* Ga2AlN3 in P63mc, No. 186, neutral V_Ga (site 2 of 2), 36-atom supercell, referenced to the pure elements: SevenNet-l3i5 (machine-learned potential) formation energy 7.09 eV
* Hf2TiC3 in I4/mmm, (001) surface, 13.5 Å film: PBEsol surface energy 1.83 J/m2
* Y-123 (YBa2Cu3O7), N_O (site 2 of 4), 14.3% N substitution: LDA density of states within about 0.4 eV of the Fermi level 0.565 states/eV per atom
* Sn3SiO8 in R-3, No. 148: MACE-MPA-0 (machine-learned potential) volume 10.4 Å³/atom
* Fe2NiSi(110) surface in F-43m, No. 216, t_film = 7.9 Å: PBEsol mean distance to the nearest neighbour 2.372 Å, distance between the film's outermost nuclei 6.010 Å, shortest distance between two atoms 2.338 Å
* rutile SnO2(001) surface, t_film = 4.8 Å: HSE06@PBE theoretical smallest direct gap 2.265 eV [expt.: bulk SnO2 (tetragonal, P42/mnm): band gap = 3.6 eV]
* TiSi(100) surface in Cmmm, No. 65, t_film = 10.8 Å: LDA (remark: doubtful: it includes the strain energy of another functional's geometry) surface energy 1.91 J/m2
* Sn2GeSiO8 in Cmm2, No. 35, neutral V_O (site 3 of 4), 24-atom supercell, referenced to the pure elements: PBE (remark: doubtful: it includes the strain energy of another functional's geometry) formation energy 3.33 eV
* Heusler LiPd2Ga(110) surface, t_film = 8.4 Å: LDA work function 4.20 eV
* HfTi2N3 in P-3m1, Sn substituting for Ti, 1 in 8: PET-OMat-S (machine-learned potential) substitution energy 6.62 eV
* HfTiC2 in R-3m, No. 166, neutral V_Hf, 28-atom supercell, referenced to the pure elements: LDA formation energy 9.42 eV
* Fe2Ni in I4/mmm, (110) surface, 3.5 Å film: PBE surface energy 2.28 J/m2
* MoSSe in P63mc, sheet, 2 layers: r2SCAN (remark: doubtful) electron affinity 5.11 eV
* Hg2In3GaSe8 in C2, No. 5: PBEsol electron effective mass 0.08 m_e
* Y2AlIn5 in I4/mmm, No. 139: PBE volume 24.2 Å³/atom
* GeSi5N8 in I-4, No. 82, neutral V_N (next to 1 Ge and 2 Si), 28-atom host supercell: PBE mean outward shift of the defect site's first shell of neighbours -0.085 Å, largest shift of a host atom 0.345 Å
* Ga2Te5 in I4/m, No. 87: PBEsol formation energy -0.21 eV/atom
* Ti2NbTa2C5 in R3m, No. 160, Hf_Ta (site 2 of 2), 25% Hf substitution: PBEsol density of states within about 0.4 eV of the Fermi level 0.279 states/eV per atom
* TiTaNbC3 in I4mm, No. 107, neutral V_Ti, 30-atom host supercell: LDA density of states within about 0.4 eV of the Fermi level 0.274 states/eV per atom
* InGaN2 in P3m1, No. 156, S_N (next to 1 Ga and 3 In), 1 in every 18, with +1% equibiaxial strain parallel to (0001) in the ordered crystal's frame: MACE-MPA-0+D3(BJ) (machine-learned potential) substitution energy 0.72 eV
* HfMoN2O2(001) surface in C2/m, No. 12, t_film = 13.0 Å: PBE0@PBE ionization potential 8.15 eV
* RuPtCu2Al4 in Cmm2, No. 35, Fe_Al (site 1 of 3), 25% Fe substitution: PBE lattice constant a 5.070 Å, lattice constant b 8.248 Å, lattice constant c 5.206 Å, mean distance from the doped site to its 12 nearest neighbours 2.703 Å, change in volume per atom -1.197 %
* In4PN3 in P-43m: MACE-MPA-0 (machine-learned potential) volume 18.0 Å³/atom
* Hf5N5O2 in C2/m, Zr substituting for Hf (next to 4 N and 2 O), 1 in 15: r2SCAN (remark: doubtful: it includes the strain energy of another functional's geometry) substitution energy 0.18 eV